Ag$_{3}$Ni$_{12}$Co in #123
functional: PET-OMat-S (machine-learned potential)
elastic constant C44: 100.3 GPa
Poisson's ratio (Hill average): 0.318
longitudinal speed of sound in a polycrystal: 5.364 km/s
transverse speed of sound in a polycrystal: 2.770 km/s
elastic Debye temperature: 403.2 K

CrZr$_{6}$Sb$_{2}$ in #189
functional: PET-OMat-S (machine-learned potential)
elastic constant C44: 62.02 GPa
Poisson's ratio (Hill average): 0.304
longitudinal speed of sound in a polycrystal: 4.780 km/s
transverse speed of sound in a polycrystal: 2.537 km/s
elastic Debye temperature: 302.9 K

Bi$_{2}$Sb$_{2}$Se$_{3}$ in #166
functional: PET-OMAD-S+D3(BJ) (machine-learned potential)
elastic constant C44: 38.20 GPa
Poisson's ratio (Hill average): 0.313

Cd$_{2}$ZnTi in #123, same cell size and shape as TiZnIn$_{2}$
functional: PBEsol
remark: doubtful: differences from other cells or methods may come from unequal k-meshes, smearings or other settings
elastic constant C44: 58.27 GPa

CdHg2Zn2Te5 in R3m
functional: SevenNet-l3i5 (machine-learned potential)
elastic constant C44: 12.28 GPa
Poisson's ratio (Hill average): 0.328
longitudinal speed of sound in a polycrystal: 2.963 km/s
transverse speed of sound in a polycrystal: 1.499 km/s
elastic Debye temperature: 154.7 K

Al$_{3}$CuCo$_{2}$ in #156
functional: EAM (force field)
elastic constant C44: 34.81 GPa
Poisson's ratio (Hill average): 0.313
longitudinal speed of sound in a polycrystal: 4.936 km/s
transverse speed of sound in a polycrystal: 2.576 km/s
elastic Debye temperature: 356.2 K

NbPt3 in Pm-3m
functional: r2SCAN
elastic constant C44: 81.40 GPa
Poisson's ratio (Hill average): 0.370
longitudinal speed of sound in a polycrystal: 4.546 km/s
transverse speed of sound in a polycrystal: 2.064 km/s
elastic Debye temperature: 276.8 K

Zn$_{3}$Ti$_{2}$Hf in #123
functional: SOGGA11
elastic constant C44: 81.90 GPa
Poisson's ratio (Hill average): 0.325